Computed values

## TiN(111), with a full layer of NH in the places of the next N, reaction N-H* + AlCl3 → N-AlCl2* + HCl (first ligand exchange), 0.93 nm² cell
r²SCAN+rVV10 results
remark: not checked against measurements
adsorption energy of the reactant before it reacts (negative values mean binding): -2.04 eV
ΔE_rxn from the separated reactants to the separated products: -0.85 eV
energy of the adsorbed products relative to the separated reactants, before desorption: -1.28 eV
desorption energy E_des (gaseous product): 0.43 eV